Computed values

PET-OMat-S (machine-learned potential) predicts that AuCuSn2 (P-3m1) has a bulk modulus of 74 GPa.